First-principles data

La$_{2}$CoPd [No. 38]; r2SCAN meta-GGA; crystal density: 7.56 g/cm³; cohesive energy (E$_{coh}$): 4.52 eV/atom; DOS(E$_{F}$): 0.48 per eV per atom
DyScS$_{3}$ (121) surface [No. 62]; r2SCAN meta-GGA; surface energy γ: 0.74 J m⁻²
monoclinic CuF$_{2}$; r2SCAN meta-GGA; magnetization M: 0.00 μB per atom
BiCl$_{3}$ [No. 62]; HSE06 hybrid DFT; calculated lowest direct bandgap: 4.46 eV
SnSi10N12 [I-43m]; r2SCAN meta-GGA; modulus of rigidity (G): 113 GPa; Young's modulus E: 284 GPa
selenium–aluminum defect in 3-micron-thick silicon with a doping level of 1.5e15/cm³; VASP (PBE, full mesh); E − E$_{VBM}$ of the first defect level: 0.767 eV; energy of the last level below the conduction-band edge: 0.387 eV; log₁₀ of the current density under dark conditions: -17.9 A/cm²
Si: silicon with 3 Ag and 1 H added, structure fe2a3a; our DFT code (PBEsol); E − E$_{initial}$: -1.79 eV
Li2CdPb [F-43m], (111) surface; r2SCAN meta-GGA; surface energy γ: 0.48 J m⁻²
PdTh$_{2}$N$_{2}$ [No. 139]; r2SCAN meta-GGA; calculated lowest direct bandgap: 0.55 eV
Mg$_{15}$Os$_{6}$Sb$_{2}$H$_{36}$ [No. 44]; r2SCAN meta-GGA; ΔH$_{f}$: -0.41 eV/atom
4H-SiC grown at T = 2000 °C with anion share 1 and doped with Be to 10^16.1 cm^-3; HSE06 defect energies in mass action; decimal logarithm of the solubility in atoms per cubic centimetre: 18.25
CaIn [No. 221]; r2SCAN meta-GGA; average volume per atom: 28.3 Å³ per atom